{"compound": "Ga2AsSb (001) covered by HfSi2", "method": "DFT-r2SCAN", "specific interfacial energy [J/m^2]": 0.341}